| compound | symmetry | case | experiment | theory | remark | result |
|---|---|---|---|---|---|---|
| Mn2Pt3Ni3 | P4mm | - | - | GGA-PBEsol | - | density of electronic states g(E) within roughly 0.4 eV on either side of the Fermi level 0.922 states/eV per atom; DOS spin polarization near EF 15.13 %; max. atomic spin moment ms 3.416 μB |
| α-GeTe(11-20) surface | - | thickness t = 6.2 Å | GeTe (R3m): electron affinity 4.2 eV (2e+20 carriers per cm³, from Al-Al2O3-GeTe junction, tunnelling) | GGA-PBEsol | - | conduction band minimum below the vacuum level 4.38 eV |
| cubic K2SiF6 | No. 225 | V_K (q = 0) defect, 36-atom supercell | - | r2SCAN meta-GGA | - | mean outward relaxation of the nearest neighbours around the defect 0.074 Å; largest displacement magnitude among host-lattice atoms 0.079 Å |
| SnPb2GeSi8 | Cm | - | - | GGA-PBE | - | Sn3GeSi8–Pb3GeSi8 mixing energy (Cm endmembers as reference) 2.789 meV/atom |
| LiBeP | P4/nmm | (100) surface, 3.6 Å film | - | PBE+D3(BJ) | doubtful: it includes the strain energy of another functional's geometry | surface energy per unit area 1.01 J/m2 |
| antifluorite Li2S | - | Cl_S defect, with 12.5% chlorine | - | r2SCAN meta-GGA | doubtful | total magnetization of the cell 0.000 μB; max. atomic spin moment ms 0.000 μB |
| MoSeTe | - | sheet | - | GGA-PBE | doubtful | IP 4.78 eV |
| alpha-Bi2Pd | C2/m | - | - | GGA-PBE | - | density of electronic states g(E) within roughly 0.4 eV on either side of the Fermi level 0.433 states/eV per atom |
| BaSr | Cmmm | - | - | GGA-PBEsol | - | density of electronic states g(E) within roughly 0.2 eV on either side of the Fermi level 1.106 states/eV per atom; average electron speed at the Fermi level 3.284 10⁵ m/s |
| stishovite (SiO2) | P42/mnm | (001) surface, 4.0 Å film | SiO2 (amorphous): electron affinity 0.9 eV (300 K, approximate) | r2SCAN meta-GGA | - | conduction band minimum below the vacuum level 4.41 eV |
| Ga5N2Sb2As | C2 | - | - | GGA-PBEsol | - | mean As–neighbor distance (4 nearest neighbors) 2.492 Å; mean Sb–neighbor distance (4 nearest neighbors) 2.603 Å |
| GeSb2Se4 | - | sheet | - | rev-vdW-DF2 | doubtful | IP 5.01 eV |